DFT results

Compound, Symmetry, Case, Functional, Remark, Energy relative to the I-42d structure [meV/atom]
stishovite (SiO2), P42/mnm, -, BKS (force field), doubtful, -134.7
CuAu-ordered copper indium telluride, -, -, LDA, -, 3.55
germanium disulfide, "P42/nmc, no. 137", -, RPBE+D3, -, 23.39
chalcopyrite silver thiogallate, "I-42d, no. 122", starting from the monoclinic Cc structure, WC, -, 0.000
silicon disulfide, "Pa-3, no. 205", -, LDA, -, 347.4
zinc tin arsenide, "R3m, no. 160", -, r²SCAN, doubtful: it includes the strain energy of another functional's geometry, 43.44
silver indium selenide, "I41/amd, no. 141", -, LDA, doubtful: it includes the strain energy of another functional's geometry, 29.14
silver aluminium sulfide, "R3m, no. 160", -, PBE+D3(BJ), -, 2.03